First-principles data

Calculations on ordered Sr0.75Ca0.25Ag2 (Cm, no. 8) with SevenNet-l3i5 (machine-learned potential) yield an E_f of -0.30 eV/atom.

With r2SCAN, we obtain for C4 Hf3 Ta1 (Pmmm, no. 47) a Debye temperature Θ_D from the average sound velocity of 580.0 K.

With LDA, we obtain for ordered Si0.5Ge0.5N (Pmn2_1, no. 31) a harmonic average of the effective mass of holes over crystal directions of 0.364 m_0.

Calculations on In1 Sn1 (C2/m, no. 12) (on the lattice of AgIn) with PBEsol yield an electronic density of states near the Fermi level (within about 0.2 eV) of 0.452 states/eV per atom and a mean Fermi velocity ⟨v_F⟩ of 14.63 10⁵ m/s.

Calculations on Al1 Ca1 Sb1 (I4/mmm, no. 139) with PET-OMAD-S (machine-learned potential) yield a polycrystalline shear modulus in the Voigt-Reuss-Hill approximation of 18.50 GPa, a polycrystalline Young's modulus (Hill) of 48.89 GPa, a single-crystal elastic constant C11 of 78.41 GPa, a single-crystal elastic constant C12 of 52.79 GPa, a single-crystal elastic constant C13 of 14.95 GPa and a single-crystal elastic constant C33 of 90.81 GPa.

Calculations on Al2 B3 N4 P1 (Imm2, no. 44) with TASK yield a calculated E_g of 1.69 eV.

Calculations on Fe1 Ga1 Hf1 Ir1 (F-43m, no. 216) with HISS yield a calculated minimum vertical band gap of 1.649 eV.

Calculations on BeHg2TeSe2 (Cmc21) with MACE-MPA-0+D3(BJ) (machine-learned potential) yield a polycrystalline shear modulus in the Voigt-Reuss-Hill approximation of 18.11 GPa, a polycrystalline Young's modulus (Hill) of 49.02 GPa, an ω_max(Γ) of the simulation cell of 487.6 cm-1, a mixing energy relative to BeHg2Te3 and BeHg2Se3 in the Cmc21 structure of 14.00 meV/atom, a Poisson's ratio (Voigt–Reuss–Hill average) of 0.353 and a longitudinal sound velocity v_l (polycrystalline) of 3.296 km s⁻¹.

Calculations on ScPtRh2 (P4/mmm) (at 10 GPa) with PBEsol+SOC yield an electronic density of states near the Fermi level (within about 0.2 eV) of 0.824 states/eV per atom.

Calculations on TaAuZn2 (Fm-3m) with SCAN+rVV10 yield a cell volume per atom of 15.0 Å³ per atom.

With HSE06, we obtain for Nb7 Ta2 (C2/m, no. 12) a calculated E_g of 0.00 eV.

Calculations on ZrAgGa (P-6m2) (on the lattice of ZrAgAl) with PBEsol yield a (ρλ)_ab of 20.67 10⁻¹⁶ Ω m² and a ρ_0 × λ (∥ c) of 7.638 10⁻¹⁶ Ω m².

Calculations on InGaBP3 (P3m1) (+0.5% biaxial strain in the (0001) plane) with HSE06 yield a unit-cell edge length a of 3.761 Å, a c lattice constant of 9.367 Å, a calculated density of 4.172 g/cc, a mean nearest-neighbour distance of 2.206 Å, a min. In–1NN distance of 2.440 Å and a maximum first-shell bond length around indium of 2.512 Å.

With BEEF-vdW, we obtain for Mg4Co (I4/m) an electronic density of states near the Fermi level (within about 0.2 eV) of 0.415 states/eV per atom.

Calculations on BaPtSb2 (P2/m) with r2SCAN yield an E_f of -0.91 eV/atom.

With rev-vdW-DF2, we obtain for Mo1 Si4 Ti1 (F222, no. 22) a calculated E_g of 0.00 eV.

Calculations on Cd5SeTe4 (I-4) with PBEsol (remark: doubtful: two programs disagree under PBEsol) yield a ⟨ε_∞⟩ of 8.979 and a polarization-averaged long-wavelength refractive index of 2.997.

With PBEsol, we obtain for Al3 Fe6 Si2 V1 (Cmmm, no. 65) an electronic density of states near the Fermi level (within about 0.4 eV) of 0.743 states/eV per atom.

With PET-OMat-S (machine-learned potential), we obtain for CdMg4S4Se (I-4m2) (-4.5% biaxial strain in the (110) plane) a cell volume per atom of 23.5 Å³ per atom.

Calculations on Ba3 In2 Zn1 (P4/mmm, no. 123) with r²SCAN+D4 yield an E_f of -0.38 eV/atom.

With optPBE-vdW, we obtain for Ni2 P2 Ti1 (I4/mmm, no. 139) a cell volume per atom of 12.6 Å³ per atom.

With r2SCAN, we obtain for P1 Ru1 Se1 (P2_1/c, no. 14) a mean P-site bond distance (CN = 4) of 2.397 Å.

With r2SCAN, we obtain for Cl4 K1 Na2 Tl1 (P2/m, no. 10) a harmonic average of the effective mass of holes over crystal directions of 1.400 m_0.

With MACE-MPA-0 (machine-learned potential), we obtain for C2 Hf1 Nb1 Ta1 (Imm2, no. 44) (+1% biaxial strain in the (001) plane) a min. optical phonon freq. at Γ (imag. as negative) of 106.3 cm-1.